We ran hybrid DFT (HSE06) on an osmium interstitial (Os_{i}) in diamond cubic Si (space group Fd-3m) (most favourable atomic arrangement for each defect charge) (remark: a charge isn't stable at this strain) and found that its (0/-1) transition level above the valence band maximum under -2% biaxial (001) in-plane strain, for the lowest-energy orientation is 0.968 eV, its (0/-1) transition level above the valence band maximum under +2% biaxial (001) in-plane strain, for the lowest-energy orientation is 0.962 eV, its ε(0/-1) − E_VBM for the lowest-energy orientation under [110] uniaxial stress at -1% strain is 1.040 eV and its ε(0/-1) − E_VBM for the lowest-energy orientation under [110] uniaxial stress at +1% strain is 1.088 eV.